Simulation summary

Task: estimate the r²SCAN result for a (0 0 1) slab of Mn4Al3 (I4/mmm) (thickness t = 10.4 Å).
Answer: specific surface energy 1.31 J/m²